DFT results

When an Au_{C} center in cubic diamond (carbon) (charge +1, spin 1, about C3v symmetry, nucleus: C with 4 C at 1.52 to 1.55 Å, 3.89 Å from the atom with the most spin, mean of 3 alike) is calculated with HSE, the A(¹³C) principal value (smallest in magnitude) is 8.51 MHz, the intermediate-magnitude principal value of the ¹³C hyperfine tensor is 8.66 MHz, the principal ¹³C hyperfine coupling constant of largest magnitude is 13.1 MHz and the core contribution to A_iso(¹³C) is -1.27 MHz.
When Fe on Si's site in 3C-SiC in F-43m (3C polytype, charge 0, spin 2, about C3v symmetry, nucleus: C with 4 Si at 1.88 to 1.89 Å, 4.76 Å from the atom with the most spin, mean of 6 alike) is calculated with HSE (remark: may be spin-contaminated), the A(¹³C) principal value (smallest in magnitude) is 2.04 MHz, the intermediate-magnitude principal value of the ¹³C hyperfine tensor is 2.08 MHz, the principal ¹³C hyperfine coupling constant of largest magnitude is 3.65 MHz and the core contribution to A_iso(¹³C) is -0.35 MHz.